Computed values

1. Ta2WS5Se (Cm): r2SCAN+rVV10 volume 19.4 Å³ per atom